First-principles data

monoclinic HfO2 (P21/c), W on Hf's site next to a vacancy of O, charge 0, spin 1, on the O site with 4 Hf at a mean 2.20 Å, about C1 symmetry, nucleus: Hf with 6 O at 2.06 to 2.19 Å, 3.32 Å from the atom with the most spin / r2SCAN on HSE06 geometries (remark: hardly checked against measurements for such a metal; the isotropic part lacks core polarization) / isotropic ¹⁷⁷Hf hyperfine coupling a: -15.4 MHz / axial ¹⁷⁷Hf hyperfine coupling b (A∥ = a + 2b): -0.90 MHz